InAlPAs (Pmm2), +1.5% uniaxial strain along [001] by DFT-PBEsol → E(ε) − E(0) 1.034 meV/atom, σ_uniaxial (tensile > 0) 0.948 GPa
Pb2Al2O5 (Immm) by DFT-r2SCAN → mean atomic volume 20.5 Å^3/atom
Ni4HfSi3 (Cmm2, no. 35) by DFT-HSE06 (remark: doubtful: it relaxed to a cell whose proportions differ from the given one's by over 8%) → near-Fermi-level density of states (DOS, window half-width ≈ 0.2 eV) 0.279 states/eV per atom
Ti3AlN2 (P6_3/mmc, no. 194) by HSEsol → lowest optical phonon frequency at Γ (imaginary shown as negative) 77.79 cm^-1
LaCoNb2O7Br (P4/mmm, no. 123) by PET-OMat-S (machine-learned potential) → G_H 46.82 GPa, modulus of elasticity (Hill average) 125.6 GPa, C11 234.4 GPa, C12 37.55 GPa, C13 101.4 GPa, C33 259.9 GPa
SrCu2O3 (Cmmm, no. 65) by DFT-HSE06 → calculated band gap E_g 0.00 eV
Ba2AgSbO6 (I4/m, no. 87) by BLYP+D3(BJ) (remark: doubtful) → reciprocal of the direction-averaged inverse hole effective mass 2.297 mₑ
rock-salt SrO (Fm-3m) by MACE-MPA-0 (machine-learned potential) → G_H 56.56 GPa, modulus of elasticity (Hill average) 139.2 GPa, C11 167.4 GPa, C12 45.58 GPa, C44 53.83 GPa, ν (Hill average) 0.231; vs expt.: shear modulus 59 GPa (cubic, polycrystal, 293 K), Young's modulus 146.9 GPa (240 K, Hill average of single-crystal elastic constants), C11 172.6 GPa (single crystal, 200 K), C12 42.5 GPa (single crystal, 240 K), C44 59 GPa (cubic, single crystal, 300 K), Poisson's ratio 0.21 (cubic, polycrystal, 293 K)
Ir2Ni (P-3m1, no. 164), -1.5% biaxial strain in the (11-20) plane by r2SCAN+rVV10 → mean atomic volume 12.8 Å^3/atom
cubic NaTaO3 (Pm-3m) by DFT-PBEsol → D_calc 6.812 g cm⁻³, average nearest-neighbor distance ⟨d_NN⟩ 2.136 Å, unit-cell parameter a 3.945 Å, ⟨d⟩ from the Ta site to its 6 NNs 1.973 Å; vs expt.: a = 3.929 Å (cubic perovskite); NaTaO3 (Pnma): density 7.127 g/cm³ (single crystal)
SrCa4MgS6 (C2/m) by DFT-HSE06 → formation enthalpy -2.14 eV per atom
Na4Y2ScInS8 (C2/m, no. 12), +3% biaxial strain in the (100) plane, other dimensions held by PET-OMat-S+D3(BJ) (machine-learned potential) → E(ε) − E(0) 13.96 meV/atom, average in-plane stress (σ_xx + σ_yy)/2 (tensile > 0) 3.250 GPa
Mg2SnSi2O8 (C2/m, no. 12), on the lattice of Mg2SnGe2O8 by OFR2 → electron band mass 0.35 mₑ
Fe2NiB (I-4), +0.5% uniaxial strain along [001] by PET-OMat-S (machine-learned potential) → mean atomic volume 9.6 Å^3/atom
MgCdSn2Sb4 (I-4) by DFT-r2SCAN → calculated band gap E_g 0.32 eV
awaruite (Ni3Fe) by DFT-HSE06 → calculated band gap E_g 0.00 eV
CoCuAl2 (Cmme, no. 67) by DFT-PBEsol → mean atomic volume 12.1 Å^3/atom
Sn2BiSbSe5 (Cmc2_1, no. 36) by DFT (LDA) (remark: doubtful: the gap is so narrow that the bands may be crossed or inverted) → calculated band gap E_g 0.05 eV
rocksalt TaC (Fm-3m, no. 225), +0.8% biaxial strain in the (001) plane by DFT-PBEsol → lowest optical phonon frequency at Γ (imaginary shown as negative) 534.7 cm^-1
Li2PdBr6 (R-3, no. 148) by rev-vdW-DF2 → D_calc 4.501 g cm⁻³, average nearest-neighbor distance ⟨d_NN⟩ 2.544 Å, unit-cell parameter a 6.532 Å, lattice parameter c 17.96 Å, ⟨d⟩ from the Li site to its 6 NNs 2.685 Å
δ-Pd2Al3 by N12 → mean atomic volume 15.7 Å^3/atom
SrPbOSe2 (Pnma, no. 62) by DFT-HSE06 (remark: doubtful: it includes the strain energy of another functional's geometry) → formation enthalpy -1.17 eV per atom
CrCdO6I (P-31c, no. 163), spins alternating (0001) planes by DFT-HSE06 → calculated min. direct gap 3.140 eV, maximum site-projected spin moment 2.841 μB
Ru5Ni3 (Cmmm) by DFT-r2SCAN → mean atomic volume 12.5 Å^3/atom
Zr4MoGa3 (I4/mcm), at 4 GPa by r2SCAN+SOC → near-Fermi-level density of states (DOS, window half-width ≈ 0.4 eV) 0.845 states/eV per atom
LaAu2CdGa2 (P-3m1, no. 164), +1.5% uniaxial strain along [0001] by DFT-PBEsol → mean atomic volume 20.7 Å^3/atom
CsAgBr2Cl (I4/mmm) by WC → calculated band gap E_g 0.00 eV
Cu4ReTe3Se (Cm, no. 8), on the lattice of Cu4MnTe3Se by DFT-PBEsol → near-Fermi-level density of states (DOS, window half-width ≈ 0.2 eV) 0.926 states/eV per atom, spin polarization P close to the Fermi level 0.97 %, maximum site-projected spin moment 0.422 μB
Cd2Mg3S3Se2 (Imm2, no. 44), +0.8% biaxial strain in the (010) plane by DFT-PBEsol → reciprocal of the direction-averaged inverse hole effective mass 0.472 mₑ, E(ε) − E(0) 0.718 meV/atom, average in-plane stress (σ_xx + σ_yy)/2 (tensile > 0) 0.665 GPa
C3Cl6 (P-1, no. 2) by rVV10 → D_calc 2.159 g cm⁻³, average nearest-neighbor distance ⟨d_NN⟩ 1.651 Å, unit-cell parameter a 7.238 Å, lattice parameter b 7.478 Å, lattice parameter c 7.668 Å, first-shell ⟨d⟩ at the Cl site 1.771 Å
TiV3SSe7 (Pm, no. 6) by OFR2 → magnetic moment per atom 0.26 μB/atom
PbSiO3 (Pmmn, no. 59), on the lattice of PbCO3 by r2SCAN+rVV10 → calculated min. direct gap 4.097 eV